First-principles data

With HSE06+D3, we obtain for an atomically thin sheet of trigonal GaHgTeI (P3m1) (2 ML) a calculated E_g (direct) of 1.740 eV and a directionally averaged hole effective mass (harmonic mean) of 3.204 mₑ.
Calculations on the point defect Al_Si (site 1 of 3) in rhombohedral MoCo2Si3 (R3m) (1 of 12 replaced) with r²SCAN yield a lattice constant a of 3.819 Å, a c-axis lattice parameter of 19.09 Å, an average distance from the dopant site to its 10 nearest neighbors of 2.593 Å and a ΔV_atom/V_atom of 0.899 %.
With GGA-PBEsol, we obtain for a neutral Zn interstitial in La2Zn4InGa3 (P-4m2) (30-atom cell, from the pure elements) (remark: doubtful) a formation enthalpy of 2.05 eV.
With HSE, we obtain for Pt substituting for Cd in stannite Cu2CdSiTe4 (I-42m) (1 in 4) a calculated maximum gap around the Fermi energy of 0.813 eV and a calculated energy gap between occupied and unoccupied states of 0.000 eV.
Calculations on the point defect Va_O^0 in rhombohedral NbTlBa2O6 (R-3) (relative to the pure elements, supercell of 30 atoms) with HSE (remark: doubtful: it includes the strain energy of another functional's geometry) yield a formation enthalpy of 2.17 eV.
With DFT-LDA, we obtain for the (1 0 0) surface of tetragonal CuCs2BrCl6 (I4/mmm) (film 11.2 angstroms in thickness) an ionization potential of 6.62 eV.
Calculations on tetragonal AlY2CaO (P4/mmm) with r²SCAN yield a lattice constant a of 4.749 Å, a c-axis lattice parameter of 4.713 Å, a theoretical density of 4.075 g/cc, a mean nearest-neighbour distance of 2.561 Å and a mean Al–neighbor distance (12 nearest neighbors) of 3.350 Å.
With WC, we obtain for the point defect Fe_Si (9-fold site) in trigonal Pt2Si (diplatinum silicide) (P31m) (1 of 9 replaced) a D(E) averaged from about 0.4 eV below to about 0.4 eV above E_F of 0.310 states/eV per atom, a spin polarisation near the Fermi level of -1.51 %, a total magnetization of the cell of 4.367 μB and a maximum local spin moment of 3.252 μB.
With MACE-MPA-0 (machine-learned potential), we obtain for monoclinic Ga2Au6Ag2Sb (Cm) a polycrystalline shear modulus in the Voigt-Reuss-Hill approximation of 10.10 GPa, a Hill-averaged Young's modulus of 29.07 GPa, a maximum phonon frequency at Γ (simulation cell) of 163.5 cm⁻¹, a mixing enthalpy with respect to C2/m Au8Ga2Sb and C2/m Ag8Ga2Sb of -23.27 meV per atom, a Poisson's ratio ν_H in the Hill approximation of 0.440 and a polycrystalline longitudinal sound velocity of 2.651 km/s.
With WC, we obtain for the point defect Va_Cd^0 (site 2 of 2) in monoclinic ZnCdMg2O4 (Pm) (relative to the pure elements, supercell of 32 atoms) (remark: doubtful: it includes the strain energy of another functional's geometry) a formation enthalpy of 5.18 eV.
Calculations on cubic Ni3MnS4 (P-43m) with GGA-PBEsol yield a D(E) averaged from about 0.4 eV below to about 0.4 eV above E_F of 0.574 states/eV per atom.
With HSE, we obtain for the (0 1 0) surface of orthorhombic Ru2BaO6 (Pbam) (film 10.1 angstroms in thickness) a D(E) averaged from about 0.2 eV below to about 0.2 eV above E_F of 0.378 states/eV per atom.
Calculations on LaBiO2I2 (P4mm) with sX-LDA yield an E_onset (α = 10 μm⁻¹) of 3.582 eV, a R(589 nm) of 19.83 %, an index of refraction at 589 nm of 2.606, an optical constant k at λ = 589 nm of 0.000, an index of refraction at 193 nm of 1.602 and an optical constant k at λ = 193 nm of 1.568.
Calculations on the (1 1 0) surface of tetragonal Cu8Fe (I4/mmm) (film 10.7 angstroms in thickness) with HSE (remark: not the ground state) yield a D(E) averaged from about 0.2 eV below to about 0.2 eV above E_F of 0.241 states/eV per atom, a spin polarisation near the Fermi level of -12.28 % and a maximum local spin moment of 3.378 μB.
With r²SCAN, we obtain for a neutral O vacancy (next to 1 Fe and 1 Zr) in Sr3ZrFe2O9 (P-3m1) (45-atom cell, from the pure elements) a formation enthalpy of 2.12 eV.
With GGA-PBEsol, we obtain for a neutral La vacancy (next to 2 P, 1 Sn and 3 Te) in La4SnPTe2 (P2/m) (32-atom cell, from the pure elements) a formation enthalpy of 3.91 eV.